Formula & System & Theory & Remark & Result \\
\hline
CH$_3$O adsorbed on the Mo(110) surface precovered with 6.2 × 10^14 I atoms/cm² & periodic surface cell of 1.12 square nanometres & rev-vdW-DF2 & this method missed its lab check on clean surfaces & formation energy relative to CH$_4$(g), H$_2$O(g) and H$_2$(g) -0.12 eV; shift in adsorption energy vs. the clean surface (positive if weaker) 0.41 eV \\
In-Ga-Zn oxide (amorphous, 10:1:1 metal atomic ratio) & O atom (bonded to 4 In at 2.07 to 2.34 Å), defect-free, melt-quenched sample 7 & r2SCAN with semicore states & such values missed their lab check; a learned potential made the glass & ¹⁷O NMR quadrupolar coupling parameter C_Q -2.80 MHz \\